DFT results

Compound, System, Method, Remark, "C 1s core-level binding energy (CLBE, from the surface's pre-adsorption vacuum level, aligned to one measured peak) [eV]"
low-cristobalite SiO2 (101) facet terminated by single silanols at 4.9/nm², "C atom (in a molecule with no bond to the surface; bonded to H, 2 C and Hf; one of 10 alike) of intact adsorbed HfCp2Me2, coverage 0.61 per nm²", PBEsol ΔSCF on r2SCAN+rVV10 geometries, "its lab check passed, but had no case like this", 289.82